Simulation summary

Crystal, Symmetry, Theory, Hill-averaged shear modulus G_H [GPa], Hill Young's modulus E_H [GPa], VRH Poisson's ratio, Polycrystalline P-wave velocity [km/s], Transverse wave speed c_T in a polycrystalline solid [km/s], Debye temperature (elastic) [K]
monoclinic ordered Mg0.4Hg0.4Zn0.2Te, No. 8, PET-OMat-S (machine-learned potential), 13.85, 36.70, 0.325, 3.096, 1.576, 161.8